According to rSCAN, MoSi2-type OsAl2(001) surface (12.4 Å film) has a surface formation energy of 2.11 J/m².